DFT results

In4AgCu in No. 123, in the AuAgIn4 lattice
functional: LAK
computed band-gap energy: 0.00 eV

BaSrS2O8 in R-3
functional: HSE06
lowest Γ-point phonon frequency excluding acoustic modes (imaginary reported as negative): 58.81 cm-1